Computed values

The reaction HfCp2Me2 → C12H15Hf* + H* (by C-H scission; HfCp2Me2 = bis(cyclopentadienyl)dimethylhafnium) at a full inhibitor layer of (dimethylamino)trimethylsilane (bound by SiMe3(NMe2) → SiC5H14N* + ½ H2; 1.9 per nm²), less one molecule per cell, on bare Ru(0001) surface (surface cell area 1.57 nm²) was studied in optB88-vdW//r2SCAN+rVV10 (remark: not checked against measurements; no path to this product was searched; the inhibitors move aside, over an unknown barrier), where its reaction energy to the adsorbed products, relative to the separated reactants equals -1.83 eV.
The reaction WF6 → WF5* + F* at a full inhibitor layer of acetic acid (bound by AcOH → C2H3O2* + ½ H2; 7.4 per nm²) on bare W(110) surface (surface cell area 1.48 nm²) was studied in optB88-vdW//r2SCAN+rVV10 (remark: not checked against measurements; from a constrained structure, not a true saddle; the inhibitors move aside, over an unknown barrier; the top may be a constrained point on the way into the layer), where its saddle-point energy relative to the isolated reactants equals 2.07 eV and its inhibitor-induced shift in transition-state energy (inhibited minus uninhibited surface, each at its best site) equals 3.72 eV.
MoCl5 adsorbed on a full inhibitor layer of methanesulfonic acid (bound by MeSO3H → CH3SO3* + ½ H2; 5.6 per nm²) on clean TiN(100) (surface cell area 1.78 nm²) was studied in transition-state theory on r2SCAN+rVV10 (remark: not checked against measurements; the adsorbed precursor is ionized, so this holds only at about one per cell; with estimated vibrations), where its Arrhenius activation energy of molecular desorption at 400 °C equals 0.92 eV, its log₁₀ of the Arrhenius prefactor for desorption of the intact molecule, in s⁻¹, at 400 °C equals 16.8, its lg(k_des/s⁻¹), molecular desorption, T = 250 °C equals 7.9, its lg(k_des/s⁻¹), molecular desorption, T = 400 °C equals 9.9 and its lg(k_des/s⁻¹), molecular desorption, T = 550 °C equals 11.2.
Within ωB97M-V//r2SCAN+rVV10, methoxo(methyl)bis(methylcyclopentadienyl)hafnium adsorbed on clean, unfunctionalized surface of amorphous HfO₂ (surface cell area 1.19 nm²) (remark: not checked against measurements; crowded by its periodic images; one patch of a glass that a learned potential made; the adsorbed molecule has a nearly broken bond) is found to have a molecular ΔE_ads (negative for binding) of -3.09 eV.
(1-ethyl-1,4-cyclohexadiene)(ethylbenzene)ruthenium adsorbed on 4H-SiC(0001):H (one Si–H bond per topmost Si) (supercell area 0.98 nm², p_gas = 10 Pa) was studied in transition-state theory on optB88-vdW//r2SCAN+rVV10 (remark: not checked against measurements; crowded by its periodic images; on the hexagonally stacked one of this polytype's two terraces), where its log10 of the equilibrium fractional coverage of the molecular (non-dissociated) precursor state at 250 °C, ignoring its reactions equals -4.9.
Within r2SCAN+rVV10, the reaction N-H* + Hf(MeCp)2Me(OMe) → N-Hf(MeCp)2Me* + MeOH (Hf(MeCp)2Me(OMe) = methoxo(methyl)bis(methylcyclopentadienyl)hafnium) on Si(100)-(2×1), with one NH2 and one H on each dimer, and every NH2 on the same side of the row (1.18 nm² cell) (remark: not checked against measurements) is found to have a reaction energy to the adsorbed products, relative to the separated reactants of -0.06 eV, an overall reaction energy, separated reactants to separated products of 0.41 eV, a ΔE_r for non-interacting reactants going to non-interacting products, with the surface annealed of 0.16 eV and a desorption energy of the gaseous by-product of 0.47 eV.
Within HSE06-D3(BJ)//r2SCAN+rVV10, the reaction Si-H* + Hf(MeCp)2Me(OMe) → Si-Hf(MeCp)2(OMe)* + CH4 (Hf(MeCp)2Me(OMe) = methoxo(methyl)bis(methylcyclopentadienyl)hafnium) on α-cristobalite SiO2(101) with 4.9 Si-H per nm² (1.63 nm² cell) (remark: r2SCAN+rVV10 missed its lab check on barriers) is found to have a reaction barrier from the adsorbed state of 1.79 eV and a saddle-point energy relative to the isolated reactants of 1.00 eV.
Within transition-state theory on optB88-vdW//r2SCAN+rVV10, the reaction Ru(chd)(CO)3 → Ru(chd)(CO)2* + CO* (Ru(chd)(CO)3 = tricarbonyl(1,3-cyclohexadiene)ruthenium) at a full inhibitor layer of pyridine (bound by pyridine → C5H4N* + ½ H2; 4.7 per nm²), less one molecule per cell, on bare Cu(111) (1.48 nm² cell, gas at 10 Pa) (remark: not checked against measurements; an unconfirmed saddle; the inhibitors move aside, over an unknown barrier; the product can fall back, so it assumes a further step that takes 1 s; with estimated vibrations) is found to have a lg(r_net / s⁻¹) per site, competing pathways excluded, T = 150 °C of -27.4, a lg(r_net / s⁻¹) per site, competing pathways excluded, T = 250 °C of -24.9 and a lg(r_net / s⁻¹) per site, competing pathways excluded, T = 350 °C of -23.2.
Within transition-state theory on r2SCAN+rVV10, (1-ethyl-1,4-cyclohexadiene)(ethylbenzene)ruthenium adsorbed on Si₃N₄ (amorphous, 4.3 F and 4.3 NH per nm² of surface) (supercell area 1.16 nm², p_gas = 10 Pa) (remark: not checked against measurements; crowded by its periodic images; one patch of a glass that a learned potential made; the slab has a lower form) is found to have a log10 of the equilibrium fractional coverage of the molecular (non-dissociated) precursor state at 250 °C, ignoring its reactions of -6.0.
Within HSE06-D3(BJ)//r2SCAN+rVV10, tetrakis(dimethylamido)hafnium adsorbed on a full inhibitor layer of acetylacetone (enol) (bound by Hacac + OH* → C5H7O2* + H2O; 2.8 per nm²), less one molecule per cell, on Cu₂O(100) slab with 5.6 bridge-bonded OH per nm² (native Cu oxide model) (surface cell area 1.43 nm²) (remark: not checked against measurements) is found to have a molecular ΔE_ads (negative for binding) of -1.16 eV.
Within transition-state theory on rev-vdW-DF2//r2SCAN+rVV10, the reaction MoO2Cl2 → MoOCl2* + O* at a full inhibitor layer of (dimethylamino)trimethylsilane (bound by SiMe3(NMe2) → SiC5H14N* + ½ H2; 0.9 per nm²) on bare NiSi(010), in the setting Pnma, whose b is the shortest axis (1.13 nm² cell, gas at 10 Pa) (remark: not checked against measurements; from a constrained structure, not a true saddle; the product can fall back, so it assumes a further step that takes 1 s; the slab has a lower form; with estimated vibrations) is found to have a lg(r_net / s⁻¹) per site, competing pathways excluded, T = 250 °C of 3.0, a lg(r_net / s⁻¹) per site, competing pathways excluded, T = 400 °C of 2.3 and a lg(r_net / s⁻¹) per site, competing pathways excluded, T = 550 °C of 1.0.
Within transition-state theory on rev-vdW-DF2//r2SCAN+rVV10, the reaction Ru(cymene)(chd) → C16H21Ru* + H* (by C-H scission, and then H2O leaves to the gas, taking the surface's OH with it; Ru(cymene)(chd) = (1,3-cyclohexadiene)(p-cymene)ruthenium) on wz-CoO(0001) with 5.7 bridging OH nm⁻², as a model of the native oxide on cobalt (supercell area 1.40 nm², p_gas = 10 Pa) (remark: this method missed its lab check on sticking probabilities; a lower path may exist; an upper limit; this method nearly closes the oxide's gap; with estimated vibrations) is found to have a lg(r_net / s⁻¹) per site, competing pathways excluded, T = 150 °C of -5.9, a lg(r_net / s⁻¹) per site, competing pathways excluded, T = 250 °C of -5.3, a lg(r_net / s⁻¹) per site, competing pathways excluded, T = 350 °C of -4.9 and a lg(r_net / s⁻¹) per site, competing pathways excluded, T = 450 °C of -4.5.
MoO2Cl2 adsorbed on θ-TaN(0001) with every next-layer N site taken by NH (surface cell area 0.89 nm²) was studied in transition-state theory on r2SCAN+rVV10 (remark: not checked against measurements; crowded by its periodic images; the adsorbed molecule is an ion), where its Arrhenius activation energy of molecular desorption at 250 °C equals 0.88 eV, its log₁₀ of the Arrhenius prefactor for desorption of the intact molecule, in s⁻¹, at 250 °C equals 16.0, its lg(k_des/s⁻¹), molecular desorption, T = 150 °C equals 5.5, its lg(k_des/s⁻¹), molecular desorption, T = 250 °C equals 7.5, its lg(k_des/s⁻¹), molecular desorption, T = 350 °C equals 8.9 and its lg(k_des/s⁻¹), molecular desorption, T = 450 °C equals 9.8.
The reaction Mo(PhEt)2 → Mo(PhEt)* + PhEt* (Mo(PhEt)2 = bis(ethylbenzene)molybdenum) on bare Co(0001) (1.47 nm² cell) was studied in rev-vdW-DF2//r2SCAN+rVV10 (remark: r2SCAN+rVV10 missed its lab check on barriers; a structure isn't fully relaxed; from a constrained structure, not a true saddle), where its saddle-point energy relative to the isolated reactants equals -1.49 eV.
The initial uptake of (1,3-cyclohexadiene)(p-cymene)ruthenium with no inhibitor on oxidised-Co model wurtzite CoO(0001) with 5.7 bridging OH per nm² relative to amorphous SiO₂ with 4.1 OH per nm² (p_precursor = 10 Pa) was studied in transition-state theory on optB88-vdW//r2SCAN+rVV10 (no better than guessing on published processes) (remark: r2SCAN+rVV10 missed its lab check on sticking probabilities; first steps on ideal surfaces, not a film's selectivity; one patch of a glass that a learned potential made; the limits are for a further step that takes 1 s or no time; the slab has a lower form; this approach missed its lab check on selectivity; this method nearly closes the oxide's gap; uptake on SiO2 may be too low; uptake on oxidised Co is rough), where its lower end of the estimated range of log10 of the oxidised Co versus SiO₂ uptake-rate ratio at 150 °C equals -6.9, its lower end of the estimated range of log10 of the oxidised Co versus SiO₂ uptake-rate ratio at 250 °C equals -6.8, its lower end of the estimated range of log10 of the oxidised Co versus SiO₂ uptake-rate ratio at 350 °C equals -6.4, its upper limit of lg(R_Co,ox/R_SiO₂) at T = 150 °C equals 1.0, its upper limit of lg(R_Co,ox/R_SiO₂) at T = 250 °C equals 3.4 and its upper limit of lg(R_Co,ox/R_SiO₂) at T = 350 °C equals 4.5.
Within transition-state theory on optB88-vdW//r2SCAN+rVV10, H2 adsorbed on a full inhibitor layer of 2,2,6,6-tetramethyl-3,5-heptanedione (enol) (bound by Hthd → C11H19O2* + ½ H2; 1.3 per nm²) on bare Mo(110) surface (surface cell area 1.54 nm²) (remark: r2SCAN+rVV10 missed its lab check on layers' densities and losses; a bond of the adsorbed molecule is much longer than in the gas) is found to have an Arrhenius activation energy of molecular desorption at 250 °C of 0.27 eV, a lg(k_des/s⁻¹), molecular desorption, T = 150 °C of 11.3, a lg(k_des/s⁻¹), molecular desorption, T = 250 °C of 11.9, a lg(k_des/s⁻¹), molecular desorption, T = 350 °C of 12.3 and a lg(k_des/s⁻¹), molecular desorption, T = 450 °C of 12.6.
The reaction C4H10O3P* + H* → C4H10 + HO3P* at a full inhibitor layer of butylphosphonic acid (bound by BuPO3H2 + OH* → PC4H10O3* + H2O; 1.4 per nm²) on a-WO₃ surface (4.1 OH nm⁻²) representing the native oxide of tungsten (surface cell area 1.46 nm²) was studied in r2SCAN+rVV10 (remark: one patch of a glass that a learned potential made), where its QTAIM charge of the reacting O atom at the transition state equals -0.95 e, its QTAIM charge of the reacting H atom at the transition state equals 0.35 e, its QTAIM charge of the reacting C atom at the transition state equals -0.73 e and its QTAIM charge of the reacting P atom at the transition state equals 3.62 e.
Within HSE06-D3(BJ)//r2SCAN+rVV10 with a ωB97M-V cluster correction, the reaction Ge-H* + MoCl5 → Ge-Cl* + MoHCl4 on Ge(100)-2×1:H, with a single H on every dimer atom (surface cell area 1.28 nm²) (remark: r2SCAN+rVV10 missed its lab check on barriers; a lower path may exist) is found to have a saddle-point energy relative to the isolated reactants of -0.43 eV.